We ran PBEsol on a (010)-oriented surface of dimagnesium tricarbide (Mg$_2$C$_3$) in No. 12 (7.0 Å thick film) and found that its surface energy is 0.8 J m⁻².

When a (10-10)-oriented surface of K4 Sb2 Zn1 in No. 166 (6.9 Å thick film) is calculated with r²SCAN, the surface energy is 0.4 J m⁻².

When a (010)-oriented surface of Ca1 Pt2 Y1 in No. 38 (9.6 Å thick film) is calculated with r2SCAN+SOC (remark: doubtful: it includes the strain energy of another functional's geometry), the surface energy is 1.3 J m⁻².

We ran HSE06 on the (100) surface of Fe5Ga in Cmmm (7.8 Å film) (remark: doubtful: it includes the strain energy of another functional's geometry) and found that its surface energy is 2.0 J m⁻².

We ran r²SCAN on the (001) surface of Sr3MgIn in Cmcm (5.8 Å film) and found that its surface energy is 0.5 J m⁻².

When a (010)-oriented surface of Co4 Ni1 in No. 71 (5.2 Å thick film) is calculated with HSE06 (remark: doubtful: it includes the strain energy of another functional's geometry), the surface energy is 1.8 J m⁻².

When the (110) surface of Ta2CN in Cmc21 (12.4 Å film) is calculated with PET-OMat-S (machine-learned potential), the surface energy is 2.6 J m⁻².

When a (110)-oriented surface of Co4 Pd3 in No. 71 (10.5 Å thick film) is calculated with PBEsol, the surface energy is 1.9 J m⁻².

We ran BEEF-vdW on the (110) surface of Zr3AlN in Cmcm (6.4 Å film) (remark: doubtful: it includes the strain energy of another functional's geometry) and found that its surface energy is 2.1 J m⁻².

We ran PBEsol on the (101) surface of ZrW4Mo5 in P4/mmm (12.4 Å film) and found that its surface energy is 3.5 J m⁻².

We ran optB88-vdW on a (001)-oriented surface of S1 Sb4 Sc5 in No. 139 (14.2 Å thick film) (remark: doubtful: it includes the strain energy of another functional's geometry) and found that its surface energy is 0.7 J m⁻².

We ran PBEsol on a (11-20)-oriented surface of vanadium(II) oxide (VO) in No. 166 (7.9 Å thick film) (remark: doubtful) and found that its surface energy is 1.7 J m⁻².

We ran r2SCAN+rVV10 on a (001)-oriented surface of Mg1 Rh1 Zr1 in No. 62 (8.2 Å thick film) (remark: doubtful: it includes the strain energy of another functional's geometry) and found that its surface energy is 2.0 J m⁻².

We ran r²SCAN on a (11-20)-oriented surface of Au1 P1 Sr1 in No. 187 (8.6 Å thick film) and found that its surface energy is 0.8 J m⁻².

When a (010)-oriented surface of Cu1 Ge2 Sc2 in No. 12 (4.0 Å thick film) is calculated with rev-vdW-DF2 (remark: doubtful: it includes the strain energy of another functional's geometry), the surface energy is 1.6 J m⁻².

We ran r²SCAN on a (100)-oriented surface of Al1 Fe2 Zn1 in No. 119 (3.6 Å thick film) and found that its surface energy is 1.9 J m⁻².

We ran HSE06 on a (010)-oriented surface of Ga1 Se2 Y3 in No. 71 (14.4 Å thick film) (remark: doubtful: it includes the strain energy of another functional's geometry) and found that its surface energy is 0.7 J m⁻².

When a (100)-oriented surface of Cu5 Ni4 in No. 139 (11.2 Å thick film) is calculated with PET-OMat-S (machine-learned potential), the surface energy is 2.0 J m⁻².

We ran HSE06 on the (100) surface of Pt4Ni5 in I4/mmm (11.7 Å film) (remark: doubtful: it includes the strain energy of another functional's geometry) and found that its surface energy is 1.5 J m⁻².

When a (100)-oriented surface of K1 Na2 Se4 V1 in No. 121 (7.5 Å thick film) is calculated with HSE06, the surface energy is 0.1 J m⁻².

We ran PBEsol on a (100)-oriented surface of Pb2 Pt1 in No. 140 (13.9 Å thick film) and found that its surface energy is 0.5 J m⁻².

When a (001)-oriented surface of Cr1 Rh2 in No. 141 (11.3 Å thick film) is calculated with PET-OMat-S (machine-learned potential), the surface energy is 2.5 J m⁻².

When a (110)-oriented surface of Al3 Ni2 Ru3 Ti2 in No. 99 (8.5 Å thick film) is calculated with HISS (remark: doubtful: it includes the strain energy of another functional's geometry), the surface energy is 2.5 J m⁻².

We ran r²SCAN on the (010) surface of Ca2MgS3 in Immm (13.8 Å film) and found that its surface energy is 0.5 J m⁻².

We ran HSE06 on a (110)-oriented surface of Mn1 Nb1 Ru1 Ti1 in No. 216 (8.6 Å thick film) (remark: doubtful: it includes the strain energy of another functional's geometry) and found that its surface energy is 3.1 J m⁻².

When a (100)-oriented surface of Cd1 K1 Na1 S4 Sn1 in No. 82 (17.4 Å thick film) is calculated with r²SCAN, the surface energy is 0.4 J m⁻².

When a (010)-oriented surface of Cu1 S3 Sr1 Y1 in No. 11 (7.7 Å thick film) is calculated with SevenNet-l3i5 (machine-learned potential), the surface energy is 0.7 J m⁻².

When a (100)-oriented surface of Ag4 In2 Zn1 in No. 12 (5.8 Å thick film) is calculated with r²SCAN, the surface energy is 0.7 J m⁻².

When a (010)-oriented surface of Cu1 La2 Ni1 Pd1 in No. 11 (6.2 Å thick film) is calculated with PBEsol, the surface energy is 1.2 J m⁻².

We ran HSE12s+SOC on a (001)-oriented surface of columbium (Nb) in No. 66 (21.6 Å thick film) (remark: doubtful: it includes the strain energy of another functional's geometry) and found that its surface energy is 2.2 J m⁻². When Nb (Im-3m) is measured, the mean surface energy is 2.1 J/m² (high temperature, near melting point).

When a (100)-oriented surface of Cl2 Li1 in No. 2 (14.0 Å thick film) is calculated with SG4 (remark: doubtful: it includes the strain energy of another functional's geometry), the surface energy is 0.1 J m⁻².

When a (010)-oriented surface of Cd1 Pb5 Se6 in No. 12 (19.1 Å thick film) is calculated with LDA (remark: doubtful: it includes the strain energy of another functional's geometry), the surface energy is 0.6 J m⁻².